Calculated properties

Al6As5Sb in Cm, monoclinic / HSEsol / calculated minimum direct energy gap 1.766 eV
lanthanum silver oxysulfide in P3m1, trigonal, P = 1.5 GPa / HSE06 / calculated minimum direct energy gap 1.069 eV
Ga2PAs in Cm, monoclinic / GW (G0W0@PBE) / calculated minimum direct energy gap 1.921 eV; vs expt.: GaP0.5As0.5 (alloy, F-43m): smallest direct gap 2.04 eV (polycrystal, 1e+17 carriers per cm³, 300 K, electroreflectance)
VIrSr2O6 in I4/m, tetragonal, ε_biax = +3% in the (110) plane / PBE / calculated minimum direct energy gap 0.202 eV
Cd3SSe2 in R3, rhombohedral, +3% biaxial strain in (0001), no Poisson relaxation / PBEsol / calculated minimum direct energy gap 0.554 eV
AlInO3 in R3c, rhombohedral / HSE06 / calculated minimum direct energy gap 3.856 eV
BiSbS3 in C2, +3% biaxial strain in the (001) plane / optB88-vdW / calculated minimum direct energy gap 1.336 eV
Ga2SeS, 2D form / HSEsol / calculated minimum direct energy gap 3.176 eV